Computed values

## CdI2-type magnesium bromide, -1% biaxial strain in the (0001) plane
GW (G₀W₀@PBE) results
calculated minimum direct band gap: 6.541 eV
expt.: unstrained MgBr2 (P-3m1): band gap 8.2 eV

## TiHfPb2O6 (space group P4/mmm), at 10 GPa
DFT (PBE) results
ΔV/V: -5.224 %

## sinoite (disilicon dinitride oxide), +2.4% uniaxial strain along [010], other dimensions held
DFT (PBE) results
elastic strain energy: 5.265 meV atom⁻¹
axial stress under uniaxial loading (tensile positive): 6.110 GPa

## Ti2HfPb3O9 (space group P4mm)
DFT (PBE) results
conduction-band effective mass: 0.97 m_0

## CdBa3F8 (space group Pm), -1.2% uniaxial strain along [100]
HSE06@PBE results
calculated minimum direct band gap: 7.049 eV

## VWS4 (space group P-3m1), -2% biaxial strain in the (0001) plane
PBE+D3(BJ) results
electronic DOS in a window of about ±0.4 eV centered on the Fermi energy: 0.311 states/eV per atom
spin polarisation of the electronic states near the Fermi level: -11.83 %
maximum spin magnetic moment on a single atom: 0.605 μB
elastic strain energy: 12.04 meV atom⁻¹
direction-averaged in-plane stress σip (positive for tension): -5.627 GPa

## lithium orthotellurate (space group R-3), +3.6% biaxial strain in the (0001) plane
HSE06@PBE results
calculated minimum direct band gap: 4.910 eV

## Ni5Co5HfCa (space group Cmm2), -1.2% uniaxial strain along [010]
PET-OMat-S (machine-learned potential) results
mean atomic volume: 13.1 Å³/atom

## titanium diselenide, 2D slab, -3% biaxial strain in its plane
GFN1-xTB (tight binding) results
lowest Γ-point phonon frequency excluding acoustic modes (imaginary reported as negative): 145.6 cm^-1

## CdZnCu8O10 (space group R-3m)
DFT (PBE) results
electronic DOS in a window of about ±0.4 eV centered on the Fermi energy: 0.706 states/eV per atom

## VWO5 (space group Pmm2), +4.5% biaxial strain in the (001) plane
r2SCAN meta-GGA results
electronic DOS in a window of about ±0.4 eV centered on the Fermi energy: 0.218 states/eV per atom
spin polarisation of the electronic states near the Fermi level: 55.06 %
maximum spin magnetic moment on a single atom: 0.804 μB

## Ru4MnNd2C4 (space group Pbam)
DFT (PBE) results
lattice parameter a: 9.517 Å
lattice constant b: 9.658 Å
unit-cell edge length c: 3.024 Å

## Hg2Be3S4Se (space group R3m)
PET-MAD-S 1.6 (machine-learned potential) results
formation energy from the elements: -0.65 eV/atom

## SnAg (space group P3m1)
DFT-LDA results
mean Fermi speed: 10.81 10⁵ m/s

## Nb2MoO6 (space group P42/mnm), -1.5% uniaxial strain along [001]
r2SCAN meta-GGA results
⟨ε⊥⟩: 0.442 %

## KLiH2Te2 (space group Pm), -0.8% uniaxial strain along [001]
HSE06@PBE results
calculated band gap: 3.10 eV

## WNBr (space group P-6m2)
rVV10 results
mass per unit volume: 9.953 g cm⁻³
avg. NN distance rNN: 2.395 Å
lattice parameter a: 3.087 Å
unit-cell edge length c: 11.23 Å
d_avg (W site to first-shell neighbours): 2.626 Å

## copper indium diselenide, 2D slab, on the lattice of CuInTe2
PBEsol+D3(BJ) results
EA: 4.22 eV

## Mg2CdSn5O8 (space group Pm), at 6 GPa
HSEsol results
calculated minimum direct band gap: 1.428 eV

## LiZnC12 (space group P6/mmm)
DFT (PBEsol) results
mean atomic volume: 11.7 Å³/atom

## CoWGe (space group P-62m), spins ferromagnetic
DFT (PBE) results
magnetization M: 0.33 μB/atom

## NiSi2 (space group Fm-3m), -2.4% uniaxial strain along [001]
DFT-LDA results
mass per unit volume: 4.971 g cm⁻³
avg. NN distance rNN: 2.319 Å
shortest Ni nearest-neighbour distance: 2.319 Å
longest center-to-vertex distance in the Ni coordination polyhedron: 2.319 Å
⟨ε⊥⟩: 0.990 %
expt.: unstrained NiSi2 (cubic, Fm-3m): density 4.89 g/cm³

## AlGaIn2As4 (space group Fmm2)
LAK results
calculated minimum direct band gap: 1.001 eV

## Sb4S3Te3 (space group Immm), at 2 GPa
DFT-LDA results
mean atomic volume: 24.7 Å³/atom

## TiSiC2 (space group P3m1)
SevenNet-0 (machine-learned potential) results
formation energy from the elements: -0.25 eV/atom

## InCu2Ag (space group P4/mmm)
DFT (PBE) results
lowest Γ-point phonon frequency excluding acoustic modes (imaginary reported as negative): 51.17 cm^-1

## ZrHfGe2O8 (space group P422), +1.2% biaxial strain in the (001) plane
DFT (PBEsol) results
lattice parameter a: 5.159 Å
unit-cell edge length c: 4.658 Å
mass per unit volume: 7.273 g cm⁻³
avg. NN distance rNN: 1.864 Å
shortest Ge nearest-neighbour distance: 1.796 Å
longest center-to-vertex distance in the Ge coordination polyhedron: 1.796 Å

## Ba3SiS (space group Pm-3m)
DFT (PBE) results
formation energy from the elements: -0.68 eV/atom

## Zn2Ti (space group P6_3/mmc)
DFT (PBE) results
remark: doubtful
magnetization M: 0.41 μB/atom

## alpha-MoB2 (space group P6/mmm), -3% biaxial strain in the (0001) plane
r2SCAN meta-GGA results
electronic DOS in a window of about ±0.2 eV centered on the Fermi energy: 0.485 states/eV per atom
mean Fermi speed: 6.610 10⁵ m/s
elastic strain energy: 29.12 meV atom⁻¹
direction-averaged in-plane stress σip (positive for tension): -19.46 GPa

## Zr2Rh (space group I4/mcm), -2.25% biaxial strain in the (001) plane
PBEsol+SOC results
electronic DOS in a window of about ±0.2 eV centered on the Fermi energy: 1.224 states/eV per atom

## Sn4Ag3Au (space group C2/m)
revPBE results
electronic DOS in a window of about ±0.2 eV centered on the Fermi energy: 0.358 states/eV per atom